Task: estimate the DFT-HSE06 result for substitutional P on the O site in baddeleyite-type hafnium dioxide (O site in a shell of 3 Hf, mean radius 2.08 Å, charge states 0 and -1 with net moments of 1 μB and 0 μB respectively) (remark: one charge is never the lowest (negative U); the host also self-traps holes; such energies were too low in their lab check).
Answer: E_em for hole capture at q = -1 (vertical, if radiative) 2.33 eV and vertical photoionization energy for hole emission from charge state 0 4.24 eV